With GGA-PBEsol, we obtain for VAuGa [P-62m] (remark: not the ground state) a formation energy of -0.03 eV/atom.

With HSE, we obtain for Ba2CaNbS6 [C2/m, no. 12] (remark: doubtful: it includes the strain energy of another functional's geometry) a formation energy of -1.61 eV/atom.

Calculations on CsNaAg2Se2 [P-3m1, no. 164] with PET-MAD-S 1.6 (machine-learned potential) yield a formation energy of -0.78 eV/atom.

With MACE-MPA-0+D3(BJ) (machine-learned potential), we obtain for Sb3AsS2Se4 [Cm] a formation energy of -0.27 eV/atom.

With optPBE-vdW, we obtain for La3LuNa4O4 [I4mm, no. 107] a formation energy of -2.00 eV/atom.

With rSCAN, we obtain for vanadium monosulfide (VS) [P-6m2, no. 187] (remark: doubtful: it includes the strain energy of another functional's geometry) a formation energy of -1.03 eV/atom. Experimentally, VS (B8, P63/mmc) has a formation enthalpy of -188 kJ/mol, or -0.974 eV/atom (298 K).

With HSE, we obtain for HfNbInC [P-3m1] a formation energy of -0.70 eV/atom.

With rSCAN, we obtain for ordered Ge0.5Si0.5O2 [I-4, no. 82] a formation energy of -2.39 eV/atom.